epsilon-TiO, (101̄0) face, 15.6 Å thick film by DFT-PBE (remark: doubtful: it includes the strain energy of another functional's geometry) → surface energy per unit area 1.96 J/m2
SnGeBi4Se8 (Cm), sheet, 2 layers by r2SCAN+D3(BJ) (remark: doubtful) → work function Φ 5.74 eV
AlCd (R3̄m), (101̄0) face, 4.3 Å thick film by PET-MAD-S 1.6 (machine-learned potential) → surface energy per unit area 0.69 J/m2
RbAu (Pm-3m), Cd substituting for Au, 1 in 16 by RPBE+D3 (remark: doubtful) → net spin magnetic moment per cell 0.002 μ_B, max. atomic spin moment ms 0.000 μ_B
AlGaIn₃Sb₅ (R3m), (112̄0) face, 6.8 Å thick film by DFT-r2SCAN → surface energy per unit area 0.50 J/m2
cubic double perovskite TaScBa₂O₆ by DFT-r2SCAN → formation energy -3.51 eV per atom
Zn₅S₂Se₂Te (Imm2), (100) face, 6.0 Å thick film by optB88-vdW → electron affinity (EA) 3.94 eV
CoNi2Cu2 (I4/mmm) by DFT-PBEsol → V/N 10.7 A^3/atom